Calculated properties

When the gas-phase dissociation NEt3⁺ → CH3CH2N(CH2CH2)CH2CH3⁺ (rearranged) + H (parent molecule: triethylamine) is calculated with ωB97M-V//ωB97X-D3(BJ) (remark: not checked against measurements), the ΔE$_{diss}$(0 K) is 1.32 eV.
When an isolated pair of neutral Ti and Ge atoms (lowest electronic state found, positive if the Ge end is positive) is calculated with scalar-relativistic r2SCAN, the electric dipole moment at an internuclear distance of 1.2 Å is -1.90 D, the electric dipole moment at an internuclear distance of 1.3 Å is -2.17 D, the electric dipole moment at an internuclear distance of 1.4 Å is -2.49 D, the electric dipole moment at an internuclear distance of 1.5 Å is -2.71 D, the electric dipole moment at an internuclear distance of 1.6 Å is -2.01 D and the electric dipole moment at an internuclear distance of 1.8 Å is -2.90 D.
We ran r2SCAN+rVV10 on a slab model of the orthorhombic Pca21 Hf$_{0.5}$Zr$_{0.5}$O$_2$ (011) surface (free-standing, 8 cation layers) (polar axis: c, ordering: alternate Hf and Zr planes, adsorbates per 37 Å²: 1 NH$_2$⁻ on positive face, 1 H⁺ on negative face) (remark: not checked against measurements) and found that its average Bader charge on the cations of cation plane 1, counting from the surface with positive polarization charge is 2.59 e, its average Bader charge on the cations of cation plane 2, counting from the surface with positive polarization charge is 2.65 e, its average Bader charge on the cations of cation plane 3, counting from the surface with positive polarization charge is 2.66 e, its average Bader charge on the cations of cation plane 4, counting from the surface with positive polarization charge is 2.66 e, its average Bader charge on the cations of cation plane 5, counting from the surface with positive polarization charge is 2.67 e and its average Bader charge on the cations of cation plane 6, counting from the surface with positive polarization charge is 2.67 e.
We ran HISS on interstitial oxygen in amorphous indium gallium oxide (In:Ga = 3:1) (at a site where it rests at charge 0 as a peroxide ion, with O bonded to In at 2.18 Å, In at 2.20 Å, In at 2.37 Å, and O bonded to Ga at 2.14 Å, In at 2.19 Å, Fermi level at the conduction band minimum, against ½O2) (remark: a learned potential made the glass; not checked against measurements, and a related check on crystals missed; a single hole may be bound too weakly; one site in one model) and found that its energy of formation for charge state -1 is 0.86 eV.
We ran RPBE//r2SCAN+rVV10 on the reaction O-Si(nPr)(OMe)2* + H2O → O-Si(nPr)(OH)(OMe)* + MeOH (co-reactant's ligand exchange; following O-H* + Si(nPr)(OMe)3 → O-Si(nPr)(OMe)2* + MeOH; the grafted Si is bonded to one O of the surface) on OH-terminated amorphous SiO$_2$ (4.1 OH/nm²) (surface cell area 1.45 nm²) (remark: r2SCAN+rVV10 missed its lab check on barriers; one patch of a glass that a learned potential made) and found that its transition-state energy relative to the adsorbed state is 1.29 eV, its transition-state energy relative to the separated reactants is 1.34 eV, its reverse barrier from the adsorbed products is 1.18 eV and its overall reaction barrier, maximum energy rise from any state to a subsequent state, including product desorption is 1.34 eV.
When wurtzite AlN with B on 12.5% of the cation sites and Y on 12.5% of the cation sites (stress-free, one quasi-random Al36B6Y6N48 cell, uniform polarization reversal through the layered hexagonal structure) is calculated with GGA-PBEsol, the spontaneous polarisation along c, taken as half the switched charge is 129.1 μC cm⁻².
When ZrO$_2$:La (Pca2₁, 6.25% cation-site substitution, 1.56% of O sites vacant for charge balance) (film orientation (001), 0% biaxial strain, Zr$_{30}$La$_2$O$_{63}$ simulation cell, one quasi-random structure) is calculated with r2SCAN+rVV10 (remark: not checked against measurements), the one third of the trace of the static dielectric tensor at fixed strain is 26.2, the low-frequency dielectric constant along the growth direction at constant strain is 28.9, the mean optical dielectric constant is 5.01, the static relative permittivity ε$_r$ along the long axis a at constant strain is 22.4, the strain-clamped static dielectric constant ε$_{bb}$ is 27.2 and the static dielectric constant along the polar c axis at fixed strain is 28.9.
When P replacing N in gallium nitride (uncharged defects at 1E20/cm3, mean over crystal directions) is calculated with PBEsol (partly with r2SCAN force constants) + T-matrix and Boltzmann transport (remark: the same calculation in r2SCAN missed its lab check), the lattice thermal conductivity (LTC) at T = 200 K is 235 W/m-K, the lattice thermal conductivity (LTC) at T = 400 K is 113 W/m-K and the lattice thermal conductivity (LTC) at T = 600 K is 76.1 W/m-K.